Ni2MnSi, (110) thin film, about 8 Å thick, with Fe for the outermost Mn
functional: DFT-LDA
net magnetization: 0.94 μ_B/atom